| Compound | Space group | Case | Method | Remark | Result |
|---|---|---|---|---|---|
| NbW | Cmme | (010) surface, 9.1 Å film | WC | - | density of states N(E) averaged over approximately E$_F$ ± 0.2 eV 0.937 states/eV per atom |
| WReS$_4$ | Cm, no. 8 | 2D sheet, 2 layers | r2SCAN+rVV10 | - | density of states N(E) averaged over approximately E$_F$ ± 0.2 eV 0.427 states/eV per atom |
| AlGaAs$_2$ | P4/mmm, no. 123 | (110) facet, 5.4 Å film | DFT-PBE | doubtful | density of states N(E) averaged over approximately E$_F$ ± 0.2 eV 0.443 states/eV per atom |
| Sc$_2$Ni$_2$Sn | P4/mbm, no. 127 | (100) facet, 10.5 Å film | DFT (r2SCAN) | - | density of states N(E) averaged over approximately E$_F$ ± 0.2 eV 0.496 states/eV per atom |
| AgCuSn | I4/mmm, no. 139 | - | DFT-PBEsol | - | density of states N(E) averaged over approximately E$_F$ ± 0.2 eV 0.322 states/eV per atom; shear modulus (VRH average) 19.59 GPa; modulus of elasticity (Hill average) 54.75 GPa; c$_{11}$ 121.8 GPa; c$_{12}$ 53.68 GPa; c$_{13}$ 77.70 GPa |
| Ni$_3$Fe | I4/mmm, no. 139 | (100) facet, 7.1 Å film | DFT (LDA) | - | density of states N(E) averaged over approximately E$_F$ ± 0.2 eV 1.139 states/eV per atom; spin polarization near E$_F$ -62.40 %; maximum site-projected spin moment 3.002 μ_B |
| Nb | - | (111) film, about 10 Å thick, with Au for the outermost Nb | DFT-PBEsol | doubtful | density of states N(E) averaged over approximately E$_F$ ± 0.2 eV 0.959 states/eV per atom |
| W$_5$Mo$_2$ | C2/m, no. 12 | (110) facet, 4.3 Å film | MS2 | - | density of states N(E) averaged over approximately E$_F$ ± 0.2 eV 1.011 states/eV per atom |
| hcp indium | - | - | DFT (r2SCAN) | - | density of states N(E) averaged over approximately E$_F$ ± 0.2 eV 0.444 states/eV per atom; Fermi-surface average of v$_F$ 14.41 10⁵ m/s |
| TiPdSi$_2$ | P2$_1$/m, no. 11 | (010) facet, 7.1 Å film | WC | - | density of states N(E) averaged over approximately E$_F$ ± 0.2 eV 0.638 states/eV per atom |
| Li | - | (11-20) film, about 8 Å thick, with Sc for the outermost Li | DFT-PBE | - | density of states N(E) averaged over approximately E$_F$ ± 0.2 eV 1.900 states/eV per atom |
| RuNi | R$\bar{3}$m, no. 166 | - | DFT-PBEsol | - | density of states N(E) averaged over approximately E$_F$ ± 0.2 eV 1.327 states/eV per atom; Fermi-surface average of v$_F$ 3.680 10⁵ m/s |
| WFe$_2$Al | Fm$\bar{3}$m, no. 225 | - | DFT-PBE | not the ground state | density of states N(E) averaged over approximately E$_F$ ± 0.2 eV 0.794 states/eV per atom; Fermi-surface average of v$_F$ 1.831 10⁵ m/s; spin polarization near E$_F$ 89.75 %; maximum site-projected spin moment 0.532 μ_B |
| titanium monosilicide (TiSi) | - | (100)-oriented slab, about 7 Å thick, with Zr for the outermost Ti | WC | - | density of states N(E) averaged over approximately E$_F$ ± 0.2 eV 0.533 states/eV per atom |
| PtCuAl | Ima2, no. 46 | (010) facet, 6.5 Å film | RPBE | - | density of states N(E) averaged over approximately E$_F$ ± 0.2 eV 0.395 states/eV per atom |
| TiIrO4 | - | (100) film, about 10 Å thick ({110} on the underlying tetragonal axes), with Se for the outermost O | vdW-DF-C09 | - | density of states N(E) averaged over approximately E$_F$ ± 0.2 eV 0.629 states/eV per atom |
| Mg | Fm-3m | (001) surface, 6.8 Å film | DFT-PBE | - | density of states N(E) averaged over approximately E$_F$ ± 0.2 eV 0.626 states/eV per atom |
| RhCu | P$\bar{6}$m2, no. 187 | (11$\bar{2}$0) facet, 6.7 Å film | DFT-PBE | - | density of states N(E) averaged over approximately E$_F$ ± 0.2 eV 1.487 states/eV per atom |
| Fe$_3$Sn | P6$_3$/mmc, no. 194 | (0001) facet, 4.3 Å film | DFT-PBE | - | density of states N(E) averaged over approximately E$_F$ ± 0.2 eV 1.115 states/eV per atom; spin polarization near E$_F$ -68.39 %; maximum site-projected spin moment 2.472 μ_B |
| ferrite (iron) | - | (001) facet, 8.5 Å film | DFT-PBEsol | - | density of states N(E) averaged over approximately E$_F$ ± 0.2 eV 1.438 states/eV per atom; spin polarization near E$_F$ -24.67 %; maximum site-projected spin moment 2.862 μ_B |
| CoNiSi$_4$ | - | (11$\bar{2}$0)-oriented slab, about 9 Å thick ({110} on the underlying cubic axes), with Ru for the outermost Co | DFT-PBE | - | density of states N(E) averaged over approximately E$_F$ ± 0.2 eV 0.381 states/eV per atom |
| Ru$_2$GaAl | P4/mmm, no. 123 | - | DFT-PBE | - | density of states N(E) averaged over approximately E$_F$ ± 0.2 eV 0.850 states/eV per atom; Fermi-surface average of v$_F$ 4.502 10⁵ m/s |
| TiSTe | P3m1, no. 156 | 2D sheet, 1 layer | PBE+D3(BJ) | - | density of states N(E) averaged over approximately E$_F$ ± 0.2 eV 0.446 states/eV per atom |
| CoFe | Imma | (010) surface, 7.9 Å film | DFT-PBEsol | - | density of states N(E) averaged over approximately E$_F$ ± 0.2 eV 0.879 states/eV per atom; spin polarization near E$_F$ -62.42 %; maximum site-projected spin moment 2.750 μ_B |